Computed values

| crystal | case | theory | remark | photon energy of the 5th of 5 absorption maxima at the oxygen K edge [eV] |
|---|---|---|---|---|
| low-density amorphous InGaZnO4 (5.53 g/cm³) | O atom (neighbours In at 2.01 Å (which has 5 O), In at 2.08 Å (5 O), In at 2.59 Å (6 O)), defect-free, quenched sample 4, 1 eV broadening, energy scale calibrated to ZnO's measured peak | LAK with a full core hole on r²SCAN geometries | such values missed their lab check; a learned potential made the glass | 545.8 |